{"compound": "BaTe (100) (Fm-3m)/Ba2ZnBi2 (010) (Ibam) interface", "method": "r2SCAN+rVV10", "work of separation per unit area [J/m2]": 0.750, "minimum atom–atom distance between film and substrate [angstrom]": 3.47, "interface dipole Δ [eV]": 0.191}